Relaxed structures from a DFT study of 4H-SiC (P63mc) with V on 2.78% of the C sites (1.3×10²¹ cm⁻³); periodic array of neutral dopants, site beside 4 Si (hexagonal), at the undoped r2SCAN lattice

They can include metastable forms, forms that only their symmetry keeps from distorting, and reference structures, such as a clean host or a free molecule. Many lattices were held, and may come from another functional.

A doped cell (35 C, 36 Si and 1 V atoms, net moment 1 μB), relaxed in r2SCAN on the undoped crystal's lattice:
72
Lattice="9.2335 0 0 -4.6167 7.9964 0 0 0 10.0772" pbc="T T T"
Si 3.072 0.01 0.004
Si 6.161 0.01 0.004
Si 4.617 2.682 0.016
Si 0 5.332 0
V 4.617 7.012 1.477
C 3.132 0.01 1.891
C 6.101 0.01 1.891
C 1.53 2.61 1.873
C 7.703 2.61 1.873
C 4.617 2.68 1.899
C -3.064 5.318 1.903
C 0 5.308 1.882
C 3.064 5.318 1.903
Si 0 1.498 2.405
Si 3.083 1.778 2.518
Si 6.15 1.778 2.518
Si -1.527 4.395 2.511
Si 1.527 4.395 2.511
Si 0 7.089 2.516
Si 4.617 4.436 2.56
Si -2.846 7.071 2.731
Si 2.846 7.071 2.731
C 0 1.718 4.369
C 3.084 1.762 4.416
C 6.149 1.762 4.416
C -1.533 4.415 4.402
C 1.533 4.415 4.402
C 4.617 4.445 4.443
C 0 7.088 4.409
C -3.018 7.078 4.551
C 3.018 7.078 4.551
Si -1.52 2.636 4.999
Si 1.52 2.636 4.999
Si 4.617 2.658 5.046
Si 0 5.31 5.03
Si 4.617 7.973 5.032
Si -3.055 5.296 5.078
Si 3.055 5.296 5.078
Si -1.498 7.994 5.083
Si 1.498 7.994 5.083
C 0 0.013 6.923
C 3.109 0.006 6.942
C 6.125 0.006 6.942
C -1.54 2.682 6.888
C 1.54 2.682 6.888
C 4.617 2.668 6.936
C 0 5.332 6.922
C -3.074 5.328 6.952
C 3.074 5.328 6.952
Si 1.572 0.918 7.489
Si 7.661 0.918 7.489
Si 0 3.553 7.54
Si 4.617 0.905 7.595
Si 3.077 3.556 7.562
Si 6.156 3.556 7.562
Si -1.532 6.224 7.562
Si 1.532 6.224 7.562
Si 4.617 6.227 7.554
C 1.615 0.962 9.349
C 7.618 0.962 9.349
C 0 3.559 9.441
C 4.617 6.25 9.431
C 4.617 0.903 9.481
C 3.086 3.574 9.456
C 6.147 3.574 9.456
C -1.531 6.233 9.454
C 1.531 6.233 9.454
Si 0 0.195 9.726
Si -1.552 2.687 10.075
Si 1.552 2.687 10.075
Si -3.057 5.343 10.066
Si 3.057 5.343 10.066

A doped cell (35 C, 36 Si and 1 V atoms, net moment 1 μB), relaxed in r2SCAN on the undoped crystal's lattice:
72
Lattice="9.2335 0 0 -4.6167 7.9964 0 0 0 10.0772" pbc="T T T"
Si -1.539 2.669 0
Si -3.074 5.329 0
Si -0.003 5.329 0
Si 3.078 5.339 0.036
Si 1.546 7.992 0.036
Si 4.61 7.992 0.036
C 3.078 0.003 1.871
C -1.539 2.669 1.885
C 1.541 2.664 1.871
C 4.615 2.664 1.871
C -3.075 5.329 1.885
C -0.003 5.329 1.885
C 3.078 5.343 1.935
C 1.549 7.991 1.935
C 4.607 7.991 1.935
Si 0.006 1.784 2.503
Si 3.078 1.777 2.504
Si 6.15 1.784 2.503
Si -1.539 4.442 2.524
Si 1.535 4.434 2.503
Si 4.62 4.434 2.503
Si -3.069 7.109 2.503
Si -0.009 7.109 2.503
Si 3.078 7.108 2.771
C 3.078 1.777 4.41
C 0.023 1.854 4.384
C 6.133 1.854 4.384
C -1.539 4.442 4.421
C 1.483 4.384 4.384
C 4.672 4.384 4.384
C -3 7.089 4.384
C -0.078 7.089 4.384
Si 3.078 0.004 5.047
Si 0.266 0.154 5.004
Si 5.89 0.154 5.004
Si 1.542 2.664 5.047
Si 4.614 2.664 5.047
Si 7.695 2.663 5.038
Si 3.078 5.024 5.004
Si 0.002 5.332 5.038
Si 6.154 5.332 5.038
V 3.078 7.108 5.614
C 0.02 0.012 6.939
C 6.135 0.012 6.939
C -1.539 2.671 6.924
C 1.538 2.666 6.936
C 4.618 2.666 6.936
C -3.073 5.328 6.924
C -0.005 5.328 6.924
C 3.078 5.307 6.939
C -1.539 7.995 6.936
Si 1.538 0.888 7.566
Si 4.617 0.888 7.566
Si 7.695 0.919 7.578
Si 0.001 3.553 7.559
Si 3.078 3.555 7.566
Si 6.155 3.553 7.559
Si -1.539 6.221 7.559
Si 1.512 6.204 7.578
Si 4.643 6.204 7.578
C 0 3.554 9.45
C 6.156 3.554 9.45
C -1.539 6.219 9.45
C 1.534 0.886 9.46
C 4.621 0.886 9.46
C 7.695 0.885 9.467
C 3.078 3.559 9.46
C 1.542 6.221 9.467
C 4.613 6.221 9.467
Si 3.078 0.004 10.071
Si 1.543 2.663 10.071
Si 4.613 2.663 10.071

A doped cell (35 C, 36 Si and 1 V atoms, net moment 1 μB), relaxed in r2SCAN on the undoped crystal's lattice:
72
Lattice="9.2335 0 0 -4.6167 7.9964 0 0 0 10.0772" pbc="T T T"
Si -1.539 2.675 0.021
Si 1.537 2.667 0.033
Si 4.619 2.667 0.033
Si -3.069 5.326 0.021
Si -0.008 5.326 0.021
Si -1.539 7.994 0.033
Si 3.078 7.108 1.507
C 0.031 0.018 1.918
C 6.124 0.018 1.918
C -1.539 2.666 1.911
C 1.538 2.666 1.916
C 4.618 2.666 1.916
C -3.078 5.331 1.911
C 0 5.331 1.911
C 3.078 5.295 1.918
C -1.539 7.995 1.916
Si 3.078 1.777 2.549
Si -1.539 4.442 2.546
Si -0.002 1.789 2.558
Si 6.158 1.789 2.558
Si 1.527 4.438 2.558
Si 4.629 4.438 2.558
Si -3.068 7.1 2.558
Si -0.01 7.1 2.558
V 3.078 7.108 3.687
C 0.01 1.805 4.444
C 3.078 1.777 4.443
C 6.146 1.805 4.444
C -1.539 4.442 4.431
C 1.519 4.42 4.444
C 4.636 4.42 4.444
C -3.048 7.102 4.444
C -0.029 7.102 4.444
Si 0.044 0.025 5.117
Si 3.078 0.002 5.066
Si 6.112 0.025 5.117
Si -1.539 2.672 5.056
Si 1.541 2.665 5.066
Si 4.615 2.665 5.066
Si -3.072 5.328 5.056
Si -0.006 5.328 5.056
Si 3.078 5.28 5.117
C -1.539 2.671 6.94
C -3.073 5.328 6.94
C -0.005 5.328 6.94
C 0.014 0.008 6.992
C 3.078 0.001 6.952
C 6.141 0.008 6.992
C 1.54 2.665 6.952
C 4.616 2.665 6.952
C 3.078 5.314 6.992
Si 1.553 0.897 7.586
Si 4.603 0.897 7.586
Si 7.695 0.9 7.566
Si 3.078 3.538 7.586
Si 0 3.554 7.577
Si 6.156 3.554 7.577
Si -1.539 6.219 7.577
Si 1.529 6.214 7.566
Si 4.627 6.214 7.566
C 7.695 0.919 9.449
C 1.512 6.204 9.449
C 4.644 6.204 9.449
C 1.562 0.902 9.472
C 4.594 0.902 9.472
C 3.078 3.527 9.472
C 0.001 3.553 9.475
C 6.154 3.553 9.475
C -1.539 6.221 9.475
Si 0.024 0.014 10.027
Si 6.131 0.014 10.027
Si 3.078 5.303 10.027

A doped cell (35 C, 36 Si and 1 V atoms, net moment 1 μB), relaxed in r2SCAN on the undoped crystal's lattice:
72
Lattice="9.2335 0 0 -4.6167 7.9964 0 0 0 10.0772" pbc="T T T"
Si -1.539 2.67 0.001
Si 1.534 2.668 0.028
Si -0.003 5.33 0
C 5.981 0.101 1.745
C 3.054 0.016 1.867
C 9.203 0.012 1.889
C 1.521 2.676 1.911
C 4.591 2.679 1.867
C 7.69 2.668 1.889
C -3.062 5.322 1.869
C -0.004 5.335 1.889
C 3.053 5.352 1.889
Si 2.858 7.235 2.164
Si 3.063 1.786 2.518
Si 6.13 1.815 2.506
Si -1.539 4.443 2.523
Si 4.625 4.437 2.492
Si -3.069 7.103 2.492
Si -0.046 7.112 2.506
Si -0.012 1.784 2.552
Si 1.527 4.45 2.552
V 4 6.576 3.836
C 6.189 1.742 4.388
C 0.023 1.823 4.446
C 3.089 1.771 4.408
C -1.547 4.448 4.415
C 1.511 4.4 4.446
C 4.624 4.43 4.396
C -3.063 7.108 4.396
C 0.047 7.097 4.388
Si 1.779 7.859 4.891
Si 4.639 2.643 5.02
Si -1.539 2.67 5.035
Si -0.004 5.33 5.034
Si -1.507 7.99 5.02
Si 1.555 2.657 5.059
Si -3.076 5.33 5.059
Si 0.079 0.128 5.229
Si 3.007 5.199 5.229
C -1.533 2.666 6.925
C 1.556 2.656 6.946
C 4.634 2.657 6.907
C 0.003 5.326 6.925
C 6.153 5.333 6.934
C -1.522 7.987 6.907
C 1.606 7.958 6.868
C 0.048 0.033 7.053
C 3.074 5.274 7.053
Si 4.654 0.867 7.479
Si 1.584 0.901 7.604
Si 7.702 0.893 7.567
Si 0.009 3.55 7.56
Si 3.09 3.509 7.604
Si 6.161 3.548 7.553
Si -1.53 6.218 7.553
Si 1.539 6.211 7.567
Si 4.619 6.219 7.57
C 4.59 0.904 9.367
C 6.154 3.552 9.447
C -1.538 6.223 9.447
C 1.55 0.901 9.482
C 7.684 0.896 9.453
C 3.073 3.539 9.482
C 0.002 3.553 9.456
C 1.528 6.225 9.453
C 4.621 6.218 9.466
Si 6.099 0.033 9.98
Si 0.001 0.003 10.067
Si 3.082 0.007 10.059
Si 4.613 2.659 10.059
Si -3.072 5.328 10.067
Si 3.076 5.329 10.066
